DFT results

Within harmonic transition-state theory on RPBE//rev-vdW-DF2, HCHO* → CH2* + O* on Mo(110) precovered with 4.5 N(CH3)2/nm² (slab cell with a surface area of 1.12 nm²) (remark: the layer rearranges into a higher form than its reference, and a lower one may exist) is found to have a log10 of the forward rate constant in s⁻¹ (200 °C) of 5.3, a log10 of the forward rate constant in s⁻¹ (300 °C) of 6.7, a log10 of the forward rate constant in s⁻¹ (400 °C) of 7.7 and a log10 of the backward rate constant in s⁻¹ (300 °C, per site at unit coverages) of -6.8.